Computed values

[SevenNet-l3i5 (machine-learned potential)] ordered Ba0.25Ca0.75Rh2In [R-3m, no. 166]: bulk modulus K = 51 GPa
[SevenNet-0 (machine-learned potential)] CaRb2Se4Zn2 [C2/m, no. 12]: formation energy from the elements = -1.2 eV/atom
[DFT (r2SCAN)] ordered Ta0.25Nb0.75Co [Pm, no. 6]: average DOS within approximately ±0.4 eV of the Fermi level = 0.670 states/eV per atom, energy of mixing ΔE_mix (reference states: TaCo and NbCo, both in space group Cmcm) = 0.310 meV atom⁻¹
[DFT (r2SCAN)] Ge4Pd3RhY2 [P-4m2, no. 115], point defect Pd(Ge)^× (site 2 of 3), 40-atom supercell: average DOS within approximately ±0.4 eV of the Fermi level = 0.478 states/eV per atom
[DFT (r2SCAN)] HfO2(100) surface [P4_2/nmc, no. 137], slab thickness = 7.1 Å (remark: doubtful: the cells may differ in a second way, such as a distortion that only some of them made, so their differences needn't come from the stated change): IP = 6.1 eV
[r2SCAN+rVV10] CaGeMg(100) surface [Pnma, no. 62], slab thickness = 7.4 Å: IP = 2.1 eV
[hybrid DFT (HSE06)] AlC3Mg2Nb6 [Cm, no. 8]: bulk modulus K = 154 GPa
[DFT (r2SCAN)] Sr2AlNbO6 [Fm-3m], Ta substituting for Nb, 1 in 4: substitutional energy = -0.8 eV
[PBEsol+DMFT] ordered Hf0.5Ti0.5NbO4 [Pm, no. 6]: largest local d moment surviving at long times in the paramagnet = 0.090 μB, largest instantaneous d-shell moment m_inst = 1.449 μB
[MS0] B4HfTi2 [Immm, no. 71], point defect Nb(Ti), 1 out of 10 (remark: doubtful: it includes the strain energy of another functional's geometry): substitutional energy = 0.1 eV
[rVV10] NbS3Se3W2 [Cm, no. 8]: V/N = 20 Å³/atom
[DFT (r2SCAN)] K2NbSnO6 [Fm-3m], Bi substituting for Nb, 1 in 4: average DOS within approximately ±0.4 eV of the Fermi level = 0.498 states/eV per atom